Crystal & Symmetry & Theory & Electronic density of states near the Fermi level (within about 0.4 eV) [states/eV per atom] \\
\hline
Co$_3$Al$_5$ & Cmmm & GGA-PBEsol & 0.512 \\